{"compound": "α-cristobalite SiO2(101) slab bearing 4.9 single silanols (≡Si-OH) per square nanometer of surface", "system": "band of the C-H stretch of CH3 bonded to N (mixed with the symmetric C-H stretch of CH3 bonded to N; the lower in wavenumber of 2 such; one mode per cell) at the reacting site after the step Zr-O-H* + Hf(NMe2)4 → Zr-O-Hf(NMe2)3* + HNMe2 (earlier: ZrCl4 binds at O-H and loses Cl as HCl, then H2O replaces the grafted group's Cl with OH, releasing HCl (three times)), 1.6 nm² cell", "method": "rev-vdW-DF2", "remark": "the product may have lower forms", "mean length of the stretching bonds [Å]": 1.112}